First-principles data

| compound | symmetry | method | result |
|---|---|---|---|
| monoclinic Bi2Pd8Sc | C2/m, monoclinic | r²SCAN | resistivity times mean free path along worst axis 25.5 ×10⁻¹⁶ Ω m² |
| tetragonal As3Pd4Sr2Zn | P-4m2, tetragonal | r²SCAN | resistivity times mean free path along worst axis 29.3 ×10⁻¹⁶ Ω m² |
| monoclinic Ba3In4Rh2 | C2/m, monoclinic | r²SCAN | resistivity times mean free path along worst axis 45.5 ×10⁻¹⁶ Ω m² |
| monoclinic As4HfSc2Zr | P2/m, monoclinic | r²SCAN | resistivity times mean free path along worst axis 16.2 ×10⁻¹⁶ Ω m² |
| tetragonal Al2GaNi9 | P4/mmm, tetragonal | r²SCAN | resistivity times mean free path along worst axis 14.1 ×10⁻¹⁶ Ω m²; spin polarisation of current 4 % |
| orthorhombic Ga2MgZn | Cmcm, orthorhombic | r²SCAN | resistivity times mean free path along worst axis 16.1 ×10⁻¹⁶ Ω m² |
| monoclinic Co2La2Zn | C2/c, monoclinic | r²SCAN | resistivity times mean free path along worst axis 39.5 ×10⁻¹⁶ Ω m² |
| orthorhombic Ga4MgPt2Sr | Amm2, orthorhombic | r²SCAN | resistivity times mean free path along worst axis 22.1 ×10⁻¹⁶ Ω m² |
| tetragonal PV3 | P42/n, tetragonal | r²SCAN | resistivity times mean free path along worst axis 28.4 ×10⁻¹⁶ Ω m² |
| tetragonal Ga2NiRhY | I-4m2, tetragonal | r²SCAN | resistivity times mean free path along worst axis 17.4 ×10⁻¹⁶ Ω m² |
| Ag3Au2Zn9 | C2/m | r²SCAN | resistivity times mean free path along worst axis 17.2 ×10⁻¹⁶ Ω m² |
| tetragonal CaPSb2 | P4mm, tetragonal | r2SCAN+rVV10 | resistivity times mean free path along worst axis 150 ×10⁻¹⁶ Ω m² |